Computed values

crystal	space group	case	method	remark	result
diamond (carbon)	-	substitutional Ir impurity (Ir_C), in its lowest form at each charge	DFT-r2SCAN	-	transition level above valence band (+1/0) 2.69 eV; pressure coefficient of the transition level's height above the valence band (+1/0) 4 meV/GPa; pressure coefficient of the transition level's depth below the conduction band (+1/0) 2 meV/GPa
tetragonal GeSi₃	P4̄m2	As interstitial (Asᵢ), an ordered alloy	r2SCAN with HSE06 band edges	a lower state may be missing; a charge may not be stable; this method missed its lab check	transition level above valence band (+1/0) 0.45 eV; transition level below conduction band (+1/0) 0.48 eV; transition level above valence band (0/-1) 0.60 eV; transition level below conduction band (0/-1) 0.32 eV
Na adatom on free-standing monolayer phosphorene	-	-	DFT-HSE06	depends on the cell's size; such values missed their lab check	transition level above valence band (+1/0) 1.06 eV; transition level below conduction band (+1/0) 0.53 eV; transition level relative to the vacuum level (+1/0) -4.40 eV; transition level above valence band (0/-1) 1.80 eV; transition level below conduction band (0/-1) -0.20 eV; transition level relative to the vacuum level (0/-1) -3.66 eV
Co substituting for Pt in free-standing monolayer 1T-PtS₂	-	-	dielectric-dependent range-separated hybrid r2SCAN	a charge is only barely stable; such values missed their lab check	transition level above valence band (+1/0) 0.06 eV; transition level below conduction band (+1/0) 3.10 eV; transition level relative to the vacuum level (+1/0) -7.20 eV
α-quartz silicon(IV) oxide	-	C atom occupying an O lattice site (C_O), net spin 1 μB at charge +1 and 2 μB at charge 0, in a metastable form at charge 0	HISS	one charge is never the lowest (negative U); this method missed its lab check	transition level above valence band (+1/0) 5.63 eV; transition level below conduction band (+1/0) 3.35 eV
alpha-aluminium trifluoride	-	Mg atom occupying an Al lattice site (Mg_Al)	r2SCAN with HSE06 band edges + a polaron self-interaction correction	the host's gap may be too narrow; this method missed its lab check	transition level above valence band (0/-1) 3.17 eV; transition level below conduction band (0/-1) 7.35 eV
excess In atom dissolved in porous OSG (SiCOH) at two methyl groups per three Si	-	mean over cells' lowest sites	r2SCAN+rVV10 on r2SCAN geometries	not checked against measurements; the glass is a bond-switching model; inside a band	transition level above valence band (+2/+1) -0.52 eV
3C-carborundum	F4̄3m	Zr atom occupying a C lattice site (Zr_C)	DD-RSH-CAM	less sure for a partly filled d or f shell; a charge may not be stable	transition level above valence band (+4/+3) 0.25 eV; transition level below conduction band (+4/+3) 2.19 eV; transition level above valence band (+2/+1) 1.55 eV; transition level below conduction band (+2/+1) 0.90 eV; transition level above valence band (+1/0) 1.66 eV; transition level below conduction band (+1/0) 0.78 eV
quartz-type germanium(IV) oxide	-	B atom occupying an O lattice site (B_O)	r2SCAN with HSE06 band edges	an unsure finite-size correction; the host's gap may be too narrow; the carriers probably lie mostly on the host's atoms	transition level above valence band (+3/+1) 2.56 eV; transition level below conduction band (+3/+1) 2.93 eV
Pt adsorbed on free-standing single-layer InSe	-	-	dielectric-dependent range-separated hybrid r2SCAN	such values missed their lab check	transition level above valence band (+1/0) 0.57 eV; transition level below conduction band (+1/0) 2.61 eV; transition level relative to the vacuum level (+1/0) -6.38 eV; transition level above valence band (0/-1) 2.82 eV; transition level below conduction band (0/-1) 0.35 eV; transition level relative to the vacuum level (0/-1) -4.12 eV
In3AlAs4	P-43m	S on As's site, an ordered alloy	HSE06 + a hydrogenic model with r2SCAN's band mass	spin-orbit coupling matters here, and is left out; this method missed its lab check	transition level above valence band (+1/0) 1.04 eV; transition level below conduction band (+1/0) 0.00 eV
Sn_W–V_Se complex in free-standing monolayer 2H-WSe₂	-	-	rev-vdW-DF2	such values missed their lab check	transition level above valence band (-1/-2) 1.67 eV; transition level below conduction band (-1/-2) -0.07 eV; transition level relative to the vacuum level (-1/-2) -3.65 eV
rutile SnO2	P42/mnm	Y on Sn's site, in its lowest form at each charge	HSEsol	not checked against measurements	transition level above valence band (0/-1) 0.46 eV; pressure coefficient of the transition level's height above the valence band (0/-1) -2 meV/GPa; pressure coefficient of the transition level's depth below the conduction band (0/-1) 56 meV/GPa
S-substitutional Ge in freestanding ML 2H-MoS₂	-	-	DFT-HSE06	such values missed their lab check	transition level above valence band (+1/0) 0.20 eV; transition level below conduction band (+1/0) 2.02 eV; transition level relative to the vacuum level (+1/0) -6.18 eV; transition level above valence band (0/-1) 1.34 eV; transition level below conduction band (0/-1) 0.89 eV; transition level relative to the vacuum level (0/-1) -5.04 eV
gallium mononitride	-	Pd atom occupying a Ga lattice site (Pd_Ga), net spin 2 μB at charge +1 and 3 μB at charge 0	DD-r2SCAN	-	transition level above valence band (+1/0) 0.69 eV; transition level below conduction band (+1/0) 3.01 eV
zinc-blende aluminum monophosphide	-	W interstitial (Wᵢ)	G₀W₀@r2SCAN + r2SCAN relaxation energies	a lower state may be missing; spin-orbit coupling matters here, and is left out; less sure for a partly filled d or f shell; not converged with the cell's size; not checked against measurements	transition level above valence band (+1/0) 1.53 eV
an extra Sn atom in hydrogenated amorphous silicon nitride (SiN:H) with 20% H	-	mean over cells' lowest sites	PBEsol on r2SCAN geometries	not checked against measurements; the glass is a bond-switching model; the guest binds to a flaw of the glass in some cells; inside a band	transition level above valence band (+4/+2) -0.49 eV
elemental silicon	-	substitutional Gd impurity (Gd_Si)	DD-RSH-CAM	not converged with the cell's size; a charge may not be stable; this method missed its lab check; 4f levels left out	transition level above valence band (+1/0) 0.43 eV; transition level below conduction band (+1/0) 0.66 eV; transition level above valence band (0/-1) 0.60 eV; transition level below conduction band (0/-1) 0.49 eV
sapphire (aluminum(III) oxide)	-	Ca atom occupying an Al lattice site (Ca_Al), net spin 2 μB at charge +1 and 1 μB at charge 0	DFT-HSE06	-	transition level above valence band (+1/0) 0.65 eV; transition level below conduction band (+1/0) 7.46 eV
magnesium monoxide	-	Ag interstitial (Agᵢ)	G₀W₀@r2SCAN + r2SCAN relaxation energies	a lower state may be missing; less sure for a partly filled d or f shell; an unsure finite-size correction; the host's gap may be too narrow; not converged with the cell's size; not checked against measurements	transition level above valence band (+2/+1) 1.29 eV
monoclinic diarsenic triselenide	C2/m	Ru atom occupying an As lattice site (Ru_As), on the 4i site with 6 Se neighbours at a mean 2.68 Å	DFT-HSE06	may be too deep; less sure for a partly filled d or f shell; a charge may not be stable; the carriers may be the host's own; this method missed its lab check	transition level above valence band (-1/-3) 1.02 eV; transition level below conduction band (-1/-3) 0.01 eV
zinc-blende GeSi	F4̄3m	W interstitial (Wᵢ)	DD-RSH-CAM	a lower state may be missing; spin-orbit coupling matters here, and is left out; less sure for a partly filled d or f shell; this method missed its lab check	transition level above valence band (+1/0) 0.27 eV; transition level below conduction band (+1/0) 0.74 eV
germanium	-	H interstitial (Hᵢ)	DFT-HSE06	an unsure finite-size correction; spin-orbit coupling matters here, and is left out; this method missed its lab check	transition level above valence band (+1/-1) 0.45 eV; transition level below conduction band (+1/-1) 0.31 eV
cubic yttrium sesquioxide	Ia3̄	Ti atom occupying an Y lattice site (Ti_Y), on the 8a site with 6 O neighbours at a mean 2.28 Å	G₀W₀@r2SCAN + r2SCAN relaxation energies	less sure for a partly filled d or f shell; the host's gap may be too narrow; not converged with the cell's size; not checked against measurements	transition level above valence band (+1/0) 4.02 eV